Formula	Symmetry	Case	Functional	Result
WS2	-	recoiling S atom, 2H polytype, bonded to 3 W, 168-atom cell at 0 K, at r2SCAN+rVV10's lattice, kicked about 3° off [11-20], 47° from pointing at a bonded neighbour, on a line that passes 0.2 Å from the S atom 3.2 Å ahead, one trajectory after a recoil of 24.8 eV	r²SCAN molecular dynamics	kinetic energy of the struck atom (at 39.26 fs) 4.69 eV; kinetic energy of the struck atom (at 58.48 fs) 0.57 eV; kinetic energy of the struck atom (at 89.48 fs) 0.42 eV; kinetic energy of the struck atom (at 131.27 fs) 2.03 eV; kinetic energy of the struck atom (at 198.7 fs) 0.87 eV; kinetic energy of the struck atom (at 294.83 fs) 0.60 eV
GaN	No. 186	Ga PKA, wurtzite lattice, 4 N nearest neighbours, simulation cell of 192 atoms at 0 K, initial velocity at roughly 3° to [000$\bar{1}$] and 69° to the direction towards a bonded neighbour, along a line passing 0.2 Å from the N atom 3.2 Å in front, a single 51.4 eV recoil event	r²SCAN molecular dynamics	kinetic energy of the struck atom (at 650.73 fs) 0.05 eV
MoS$_2$	-	S PKA, 2H phase, Mo coordination 3, 150 atoms, 0 K, r2SCAN+rVV10 a and c, recoil ~3° from the direction opposite one bond, 98° from the nearest bond, polar angle 133° from c, impact parameter 0.2 Å relative to the S atom 4.8 Å ahead, one trajectory, recoil energy 9.09 eV	r²SCAN molecular dynamics	kinetic energy of the struck atom (at 445.94 fs) 0.01 eV
SiC	No. 186	Si PKA, polytype 4H, site: one of the inequivalent positions, coordination: 4 C, cell: 192 atoms at 0 K, recoil direction: [1 -0.61 -0.39 0.7], angle to bonded-neighbor direction: 33°, impact parameter: 0.7 Å to Si lying 3.0 Å ahead, recoil energy: 81 eV, one run	r²SCAN molecular dynamics	kinetic energy of the struck atom (at 415.01 fs) 0.02 eV